1. F-doped In2O3 (Ia-3, 4.8×10²⁰ cm⁻³, 1.04% of O sites substituted), neutral dopants arranged periodically, fixed undoped r2SCAN cell, without spin-orbit interaction: TASK on r2SCAN geometries (remark: the same calculation in HSE06 missed its lab check) Fermi energy E_F above the valence-band maximum (VBM) 3.381 eV, optical band gap widening 0.725 eV, electron optical effective mass 0.346 m_0, Drude plasma frequency 1.38 eV
2. Zn2SnO4 (P4122), with 6.25% of Zn replaced by Zr (1.5 × 10^21 cm^-3), neutral dopant in a periodic supercell, site coordinated by 6 O, undoped r2SCAN lattice parameters, site symmetry 2, without SOC: LAK on r2SCAN geometries (remark: the same calculation in HSE06 missed its lab check; another form is close in energy, and other methods may prefer it) Fermi energy E_F above the valence-band maximum (VBM) 4.096 eV, optical band gap widening 1.834 eV, electron optical effective mass 0.651 m_0, Drude plasma frequency 2.56 eV